First-principles data

bare Ru(0001), reaction [C2H3O2]* + Ru(acac)2(CO)2 → [C2H3O2]Ru(acac)2(CO)* + CO (Ru(acac)2(CO)2 = bis(acetylacetonato)dicarbonylruthenium) at a full inhibitor layer of acetic acid (bound by AcOH → C2H3O2* + ½ H2; 7.6 per nm²), less one molecule per cell,, 1.57 nm² cell by rev-vdW-DF2//r²SCAN+rVV10 (remark: not checked against measurements; an unconfirmed saddle; the top may be a constrained point on the way into the layer) → transition-state energy (relative to the separated reactants) 2.30 eV, activation barrier (from the adsorbed state) 3.06 eV
Cu (111), bare, reaction HfCp(NMe2)3 → C11H22HfN3* + H* (by C-H scission; HfCp(NMe2)3 = (cyclopentadienyl)tris(dimethylamido)hafnium) at a full inhibitor layer of butanoic acid (bound by nPrCOOH → C4H7O2* + ½ H2; 6.1 per nm²), less one molecule per cell,, 1.48 nm² supercell, gas pressure 10 Pa by transition-state theory on optB88-vdW//r²SCAN+rVV10 (remark: not checked against measurements; a higher saddle may lie on the way; a product has no bond to the surface, and might desorb; an unconfirmed saddle; the inhibitors move aside, over an unknown barrier; with estimated vibrations) → log10 of the reverse rate constant in s⁻¹ (250 °C) -0.6
NiSi(010) (bare, space group Pnma, shortest axis b), reaction Ru(EtCp)2 → C14H17Ru* + H* (by C-H scission; Ru(EtCp)2 = bis(ethylcyclopentadienyl)ruthenium), 1.13 nm² supercell by optB88-vdW//r²SCAN+rVV10 (remark: r2SCAN+rVV10 missed its lab check on barriers; a higher saddle may lie on the way; crowded by its periodic images; the adsorbed molecule has a nearly broken bond; the slab has a lower form) → activation barrier (from the adsorbed state) 1.01 eV
amorphous MoO$_3$ surface bearing 4.1 OH groups per square nanometer, a model of the native oxide on Mo metal, (1,3-cyclohexadiene)(p-cymene)ruthenium adsorbed, 1.46 nm² supercell, gas pressure 10 Pa by transition-state theory on HSE06-D3(BJ)//r²SCAN+rVV10 (remark: not checked against measurements; one patch of a glass that a learned potential made) → log10 of the equilibrium fractional coverage by the intact molecule, ignoring reactions (250 °C) 0.0
molybdenum (110) surface with an ordered (2×1) oxygen adlayer in three-fold hollows at half-monolayer coverage, reaction Ru(tmm)(CO)3 → RuC6H6O2* + CO* (Ru(tmm)(CO)3 = tricarbonyl(trimethylenemethane)ruthenium) at a full inhibitor layer of butanethiol (bound by BuSH → C4H9S* + ½ H2; 5.0 per nm²), less one molecule per cell,, 1.82 nm² supercell by r²SCAN+rVV10 (remark: an unconfirmed saddle; the reference layer relaxed to a lower form) → Bader charge of the reacting Ru atom at the transition state 0.91 e, Bader charge of the reacting C atom at the transition state 0.74 e
tungsten (110) surface with an ordered (2×1) oxygen adlayer in three-fold hollows at half-monolayer coverage, reaction Ru(tmm)(CO)3 → Ru(CO)3* + tmm* (Ru(tmm)(CO)3 = tricarbonyl(trimethylenemethane)ruthenium), 1.13 nm² supercell by rev-vdW-DF2//r²SCAN+rVV10 (remark: not checked against measurements) → reaction energy (from the separated reactants to the adsorbed products, with the surface annealed) -1.96 eV
pristine TiN(100), reaction Mo(CO)6 → Mo(CO)5* + CO* at a full inhibitor layer of benzenethiol (bound by PhSH → C6H5S* + ½ H2; 2.8 per nm²), 1.78 nm² supercell, gas pressure 10 Pa by transition-state theory on rev-vdW-DF2//r²SCAN+rVV10 (remark: not checked against measurements; from a constrained structure, not a true saddle; its electronic state is in doubt; the inhibitors move aside, over an unknown barrier; with estimated vibrations) → log10 of the rate constant of the reaction from the adsorbed state in s⁻¹ (250 °C) -3.1
amorphous SiO2 with 4.1 OH per nm², reaction O-H* + HfCl4 → O-HfCl3* + HCl at a full inhibitor layer of phenylphosphonic acid (bound by PhPO3H2 + OH* → PC6H6O3* + H2O; 3.4 per nm²), less one molecule per cell,, 1.45 nm² cell, gas at 10 Pa by transition-state theory on ωB97M-V//r²SCAN+rVV10 (remark: not checked against measurements; one patch of a glass that a learned potential made; the slab has a lower form; with estimated vibrations) → log10 of the rate constant of the reaction from the adsorbed state in s⁻¹ (250 °C) -0.4
bare Ru(0001) versus α-cristobalite SiO2(101) with 4.9 Si-H per nm², initial uptake of RuO4 with no inhibitor, 10 Pa precursor partial pressure by transition-state theory on rev-vdW-DF2//r²SCAN+rVV10 (no better than guessing on published processes) (remark: this method missed its lab check on sticking probabilities; first steps on ideal surfaces, not a film's selectivity; this approach missed its lab check on selectivity; uptake on H-terminated cristobalite may be too low; uptake on Ru(0001) may be too high) → log10 of the uptake rate on Ru(0001) over that on H-terminated cristobalite (150 °C) 5.5, log10 of the uptake rate on Ru(0001) over that on H-terminated cristobalite (250 °C) 5.1, log10 of the uptake rate on Ru(0001) over that on H-terminated cristobalite (350 °C) 4.7
amorphous Al$_2$O$_3$ film surface with an areal OH density of 7.2/nm², reaction O-[C5H10F3Si]* + MoCl5 → O-MoCl4* + [C5H10F3Si]Cl at a full inhibitor layer of (dimethylamino)dimethyl(3,3,3-trifluoropropyl)silane (bound by SiMe2(C2H4CF3)(NMe2) + H* → SiC5H10F3* + C2H7N; 1.8 per nm²), 1.11 nm² supercell, gas pressure 10 Pa by transition-state theory on HSE06-D3(BJ)//r²SCAN+rVV10 (remark: not checked against measurements; a higher saddle may lie on the way; an unconfirmed saddle; one patch of a glass that a learned potential made; other bonds change too; the slab has a lower form; with estimated vibrations) → log10 of the net rate per site in s⁻¹, ignoring competing reactions (250 °C) -6.2, log10 of the net rate per site in s⁻¹, ignoring competing reactions (550 °C) -4.9
wurtzite-structure (B4) CoO(0001) with 5.7 bridging OH per nm², standing in for the native oxide of cobalt, reaction O-H* + Ru(EtCp)2 → O-Ru(EtCp)* + EtCpH (Ru(EtCp)2 = bis(ethylcyclopentadienyl)ruthenium) at a full inhibitor layer of butylphosphonic acid (bound by BuPO3H2 → PC4H10O3* + H*; 2.8 per nm²), 1.40 nm² supercell by HSE06-D3(BJ)//r²SCAN+rVV10 (remark: not checked against measurements; other bonds change too) → reaction energy (from the separated reactants to the adsorbed products) 2.05 eV
Pt (111), bare, reaction Ru(tmm)(CO)3 → C7H5O3Ru* + H* (by C-H scission; Ru(tmm)(CO)3 = tricarbonyl(trimethylenemethane)ruthenium) at a full inhibitor layer of butylphosphonic acid (bound by BuPO3H2 → PC4H10O3* + ½ H2; 4.8 per nm²), less one molecule per cell,, 1.67 nm² supercell by optB88-vdW//r²SCAN+rVV10 (remark: not checked against measurements; an unconfirmed saddle; the reference layer relaxed to a lower form) → transition-state energy (relative to the separated reactants) 1.12 eV, activation barrier (from the adsorbed state) 2.03 eV, shift of the transition-state energy by the inhibitor (inhibited less uninhibited surface, each at its best site) 3.33 eV
TiN(111), with a full layer of NH in the places of the next N versus amorphous Si3N4 with 4.3 NH2 and 4.3 NH per nm², initial uptake of MoF6 with no inhibitor, 10 Pa precursor partial pressure by transition-state theory on r²SCAN+rVV10 (no better than guessing on published processes) (remark: this method missed its lab check on sticking probabilities; first steps on ideal surfaces, not a film's selectivity; one patch of a glass that a learned potential made; the limits are for a further step that takes 1 s or no time; the slab has a lower form; this approach missed its lab check on selectivity; uptake on NH-covered TiN may be too high) → lower limit of log10 of the uptake rate on NH-covered TiN over that on Si3N4 (550 °C) 0.3, upper limit of log10 of the uptake rate on NH-covered TiN over that on Si3N4 (550 °C) 1.7
aminated (001) facet of monoclinic HfO$_2$ with bridge sites occupied by NH$_2$ at 3.8 groups/nm² and OH at 3.8 groups/nm², reaction [C4H9S]* + HfCl4 → Cl* + [C4H9S]HfCl3 at a full inhibitor layer of butanethiol (bound by BuSH + NH2* → C4H9S* + NH3; 3.8 per nm²), less one molecule per cell,, 1.06 nm² supercell by r²SCAN+rVV10 (remark: not checked against measurements; the slab has a lower form) → reaction energy (from the separated reactants to the separated products) 0.57 eV
H-capped germanium (100)-(2×1) surface, one H on each atom of the dimers, reaction Ge-H* + HfCl4 → Ge-HfCl3* + HCl, 1.28 nm² supercell by HSE06-D3(BJ)//r²SCAN+rVV10 (remark: r2SCAN+rVV10 missed its lab check on barriers) → activation barrier (from the adsorbed state) 1.47 eV, transition-state energy (relative to the separated reactants) 0.68 eV
Ru(0001) with a disordered RuO$_2$ skin carrying 3.8 OH/nm² (standing in for native Ru oxide) relative to amorphous SiO$_2$ carrying 4.1 OH/nm², initial uptake of bis(cyclopentadienyl)cobalt with no inhibitor, 10 Pa precursor partial pressure by transition-state theory on optB88-vdW//r²SCAN+rVV10 (no better than guessing on published processes) (remark: r2SCAN+rVV10 missed its lab check on sticking probabilities; first steps on ideal surfaces, not a film's selectivity; one patch of a glass that a learned potential made; the slab has a lower form; this approach missed its lab check on selectivity; uptake on oxidised Ru may be too high) → log10 of the uptake rate on oxidised Ru over that on SiO2 (150 °C) 7.1, log10 of the uptake rate on oxidised Ru over that on SiO2 (250 °C) 5.6, log10 of the uptake rate on oxidised Ru over that on SiO2 (350 °C) 4.4
hydroxylated m-ZrO$_2$($\bar{1}$11) with 4.5 bridging OH/nm², reaction O-H* + HfCp2Cl2 → O-Hf(C5H5)Cl2* + CpH (HfCp2Cl2 = dichlorobis(cyclopentadienyl)hafnium), 1.33 nm² supercell, gas pressure 10 Pa by transition-state theory on r²SCAN+rVV10 (remark: this method missed its lab check on sticking probabilities; a higher saddle may lie on the way; a lower path may exist; includes a rearrangement of the surface; other bonds change too) → log10 of the net rate per site in s⁻¹, ignoring competing reactions (150 °C) 2.3, log10 of the net rate per site in s⁻¹, ignoring competing reactions (250 °C) 3.9, log10 of the net rate per site in s⁻¹, ignoring competing reactions (350 °C) 3.6, log10 of the net rate per site in s⁻¹, ignoring competing reactions (450 °C) 3.2
bare WC(0001), ending in W, reaction Hf(NMe2)4 → Hf(NMe2)3* + NMe2* (Hf(NMe2)4 = tetrakis(dimethylamido)hafnium) at a full inhibitor layer of aniline (bound by aniline → C6H6N* + ½ H2; 3.4 per nm²), 0.88 nm² cell by r²SCAN+rVV10 (remark: not checked against measurements; crowded by its periodic images; from a constrained structure, not a true saddle; the layer has a lower form) → activation barrier (from the adsorbed state) 6.72 eV
Si(100)-(2×1) with one Si–NH$_2$ and one Si–H per dimer and all Si–NH$_2$ sites along the same edge of the row, reaction N-H* + RuO4 → N-RuO3(OH)*, 1.18 nm² supercell, gas pressure 10 Pa by transition-state theory on optB88-vdW//r²SCAN+rVV10 (remark: r2SCAN+rVV10 missed its lab check on sticking probabilities; a lower, reacted state exists; an electron probably moves on adsorption; the product can fall back, so it assumes a further step that takes 1 s; with estimated vibrations) → log10 of the net rate per site in s⁻¹, ignoring competing reactions (150 °C) -16.6, log10 of the net rate per site in s⁻¹, ignoring competing reactions (250 °C) -15.9, log10 of the net rate per site in s⁻¹, ignoring competing reactions (350 °C) -15.5, log10 of the net rate per site in s⁻¹, ignoring competing reactions (450 °C) -15.2
a-Si$_3$N$_4$ slab terminated by NH$_2$ (4.3 nm⁻²) and NH (4.3 nm⁻²), reaction N-H* + MoCl5 → N-MoCl4* + HCl at a full inhibitor layer of butyltrihydroxysilane (bound by Si(nBu)(OH)3 + NH2* → SiC4H11O3* + NH3; 3.4 per nm²), 1.16 nm² supercell, gas pressure 10 Pa by transition-state theory on HSE06-D3(BJ)//r²SCAN+rVV10 (remark: not checked against measurements; a higher saddle may lie on the way; from a constrained structure, not a true saddle; its edge-sharing tetrahedra may be unusually reactive; its electronic state is in doubt; one patch of a glass that a learned potential made; the separated products may be too high; the slab has a lower form; with estimated vibrations) → log10 of the net rate per site in s⁻¹, ignoring competing reactions (250 °C) -22.9, log10 of the net rate per site in s⁻¹, ignoring competing reactions (400 °C) -18.2, log10 of the net rate per site in s⁻¹, ignoring competing reactions (550 °C) -15.3
amorphous TiO$_2$ film surface with an areal OH density of 4.1/nm², reaction Ru(acac)2(CO)2 → RuC12H14O6* (in which its C bonds to the surface's O; Ru(acac)2(CO)2 = bis(acetylacetonato)dicarbonylruthenium), 1.46 nm² supercell by optB88-vdW//r²SCAN+rVV10 (remark: r2SCAN+rVV10 missed its lab check on barriers; a lower, reacted state exists; one patch of a glass that a learned potential made) → activation barrier (from the adsorbed state) 1.10 eV
AlN(0001), with NH2 on three in four of the top Al atoms and NH3 on the rest, carrying the product of N-H* + MoOCl4 → N-MoOCl3* + HCl, reaction MoOCl3* + H2 → MoHCl3(OH)*, 1.00 nm² cell, gas at 10 Pa by transition-state theory on optB88-vdW//r²SCAN+rVV10 (remark: not checked against measurements; the polar slab has an unscreened field; the precursor's own reaction is doubtful; with estimated vibrations) → log10 of the rate constant of the reaction from the adsorbed state in s⁻¹ (250 °C) -8.1
disordered RuO$_2$ on Ru(0001) with an OH density of 3.8 nm⁻² (ruthenium native-oxide model), reaction CoCp2 → C10H9Co* + H* (by C-H scission, and then H2O leaves to the gas, taking the surface's OH with it; CoCp2 = bis(cyclopentadienyl)cobalt), 1.57 nm² supercell by rev-vdW-DF2//r²SCAN+rVV10 (remark: r2SCAN+rVV10 missed its lab check on barriers; crowded by its periodic images; its electronic state is in doubt; one patch of a glass that a learned potential made; the adsorbed molecule is an ion) → activation barrier (from the adsorbed state) 1.35 eV
hydroxylated hexagonal La2O3(0001), with 10.0 OH per nm², bis(ethylcyclopentadienyl)ruthenium adsorbed on a full inhibitor layer of butanethiol (bound by BuSH + OH* → C4H9S* + H2O; 5.8 per nm²), 1.20 nm² cell, gas at 10 Pa by transition-state theory on optB88-vdW//r²SCAN+rVV10 (remark: not checked against measurements; crowded by its periodic images; the slab has a lower form; the surface has many forms, and lower ones may exist; with estimated vibrations) → log10 of the equilibrium fractional coverage by the intact molecule, ignoring reactions (250 °C) -7.8